Calculations on orthorhombic SrSnO<sub>3</sub> (Pnma) (applied [001]–[010] shear of +3.6%) with DFT (LDA) yield a hole conductivity effective mass (directional harmonic mean) of 1.899 m₀.
With DFT-PBEsol, we obtain for NaHg<sub>2</sub>AlS<sub>4</sub> (I-42m) a hole conductivity effective mass (directional harmonic mean) of 0.616 m₀.
Calculations on SrAsH (R3m) (-0.75% biaxial strain in the (0001) plane) with vdW-DF-cx yield a hole conductivity effective mass (directional harmonic mean) of 0.237 m₀, an elastic strain energy of 0.575 meV per atom and a mean in-plane normal stress in the tension-positive convention of -0.571 GPa.
With TASK, we obtain for MgGeAs2 (I-42d) (+1.2% biaxial strain in the (100) plane) a hole conductivity effective mass (directional harmonic mean) of 0.266 m₀.
Calculations on Mg<sub>4</sub>SSe<sub>2</sub>Te (C222) (C222 configuration) with HLE17 yield a hole conductivity effective mass (directional harmonic mean) of 1.544 m₀.
With DFT (r2SCAN), we obtain for Ti<sub>5</sub>Pt<sub>4</sub>NiGe<sub>5</sub> (R3m) (at 6 gigapascals) a hole conductivity effective mass (directional harmonic mean) of 0.756 m₀.
With r²SCAN+D3(BJ), we obtain for ZnAs<sub>2</sub>F<sub>12</sub> (P-1) (at 3 gigapascals) (remark: doubtful) a hole conductivity effective mass (directional harmonic mean) of 3.807 m₀.
With PBEsol+D3(BJ), we obtain for TlInCl6 (C2) (-3.6% biaxial strain in the (001) plane) (remark: doubtful) a hole conductivity effective mass (directional harmonic mean) of 2.087 m₀.
Calculations on CH<sub>7</sub>N<sub>7</sub>O<sub>4</sub> (Pc) (at 2 gigapascals) with EV93 (remark: doubtful) yield a hole conductivity effective mass (directional harmonic mean) of 4.816 m₀.
With TASK, we obtain for Mg2Cd8S6TeSe3 (Pm) (at 4 GPa) a hole conductivity effective mass (directional harmonic mean) of 0.621 m₀.
Calculations on Mg<sub>2</sub>Ga<sub>2</sub>S<sub>2</sub>Se<sub>3</sub> (P-3m1) with r²SCAN+rVV10 yield a hole conductivity effective mass (directional harmonic mean) of 0.561 m₀.
Calculations on LaH2I (R-3m) with PBEsol+D3(BJ) yield a hole conductivity effective mass (directional harmonic mean) of 0.670 m₀, a shear modulus (VRH average) of 26.71 GPa, a VRH-averaged elastic modulus E of 65.90 GPa, an elastic constant C<sub>11</sub> of 108.9 GPa and an elastic constant C<sub>12</sub> of 29.96 GPa.
With DFT (r2SCAN), we obtain for LiNbIrIn (F-43m) a hole conductivity effective mass (directional harmonic mean) of 0.281 m₀, a shear modulus (VRH average) of 74.69 GPa, a VRH-averaged elastic modulus E of 195.1 GPa, an elastic constant C<sub>11</sub> of 233.0 GPa and an elastic constant C<sub>12</sub> of 134.7 GPa.
Calculations on Pb5CdSe3S3 (P4/mmm) with rev-vdW-DF2 (remark: doubtful: the gap is so narrow that the bands may be inverted) yield a hole conductivity effective mass (directional harmonic mean) of 0.124 m₀.
Calculations on Br (Cmce) (at 2 gigapascals) with r²SCAN+rVV10 (remark: doubtful) yield a hole conductivity effective mass (directional harmonic mean) of 2.314 m₀.
Calculations on BeZnSiGeAs<sub>4</sub> (C2) (C2 configuration) with DFT (r2SCAN) yield a hole conductivity effective mass (directional harmonic mean) of 0.209 m₀ and a relative energy vs. I-4 ordering of -2.958 meV per atom.
Calculations on cubic CaSiO<sub>3</sub> perovskite (under biaxial strain of -2.25% in the (001) plane) with DFT (r2SCAN) (remark: doubtful) yield a hole conductivity effective mass (directional harmonic mean) of 0.893 m₀.
Calculations on TlInMnSnI<sub>6</sub> (R3) with TASK yield a hole conductivity effective mass (directional harmonic mean) of 0.542 m₀ and a largest atomic spin magnetic moment of 4.526 μB.
Calculations on C6H17SbN2O5 (P-1) (on the lattice of C6H17AsN2O5) with rVV10 (remark: doubtful) yield a hole conductivity effective mass (directional harmonic mean) of 8.287 m₀.
Calculations on Al<sub>3</sub>InP<sub>4</sub>S<sub>12</sub>Se<sub>4</sub> (P1) with rVV10 yield a hole conductivity effective mass (directional harmonic mean) of 0.947 m₀.
Calculations on Li<sub>2</sub>MgSiS<sub>4</sub> (I-4) (under biaxial strain of -2% in the (001) plane) with DFT (r2SCAN) (remark: doubtful) yield a hole conductivity effective mass (directional harmonic mean) of 1.910 m₀.
With hybrid DFT (HSE06), we obtain for MgCdIn<sub>4</sub>Se<sub>8</sub> (R3m) (remark: doubtful) a hole conductivity effective mass (directional harmonic mean) of 0.665 m₀.
With vdW-DF2, we obtain for HfSeHBr (R3m) a hole conductivity effective mass (directional harmonic mean) of 0.802 m₀, a shear modulus (VRH average) of 17.67 GPa, a VRH-averaged elastic modulus E of 45.49 GPa, an elastic constant C<sub>11</sub> of 123.2 GPa and an elastic constant C<sub>12</sub> of 40.85 GPa.
With MS-PBEl, we obtain for SbRhF6 (R-3) a hole conductivity effective mass (directional harmonic mean) of 4.841 m₀.
With DFT (r2SCAN), we obtain for Sc<sub>2</sub>CdS<sub>4</sub> thiospinel a hole conductivity effective mass (directional harmonic mean) of 0.486 m₀.
With DFT-PBEsol, we obtain for Li<sub>3</sub>CuCl<sub>6</sub> (R3) (remark: doubtful) a hole conductivity effective mass (directional harmonic mean) of 2.094 m₀.
Calculations on Cu<sub>2</sub>CdSiS<sub>3</sub>Se (Cm) with vdW-DF3-opt1 yield a hole conductivity effective mass (directional harmonic mean) of 0.401 m₀.
With PBEsol+D3(BJ), we obtain for CaS2C2O6Br6 (R-3) (remark: doubtful) a hole conductivity effective mass (directional harmonic mean) of 1.857 m₀.
With r²SCAN+D3(BJ), we obtain for C<sub>6</sub>H<sub>11</sub>AuCl<sub>2</sub>S<sub>3</sub> (P2<sub>1</sub>2<sub>1</sub>2<sub>1</sub>) (remark: doubtful: the cell isn't fully relaxed) a hole conductivity effective mass (directional harmonic mean) of 4.833 m₀.
Calculations on Li2SnGeS4 (Cm) (-1.5% biaxial strain in the (100) plane) with DFT-PBEsol yield a hole conductivity effective mass (directional harmonic mean) of 0.678 m₀, an elastic strain energy of 2.694 meV per atom and a mean in-plane normal stress in the tension-positive convention of -1.308 GPa.
With DFT-PBEsol, we obtain for langasite-type La<sub>3</sub>Ga<sub>5</sub>SnO<sub>14</sub> (under biaxial strain of -2% in the (0001) plane) (remark: doubtful) a hole conductivity effective mass (directional harmonic mean) of 3.417 m₀.
With r²SCAN+rVV10, we obtain for alpha-GeSe (Pnma) (uniaxial ε_[010] = +1.5%, ε<sub>⊥</sub> = 0) (remark: doubtful) a hole conductivity effective mass (directional harmonic mean) of 1.290 m₀.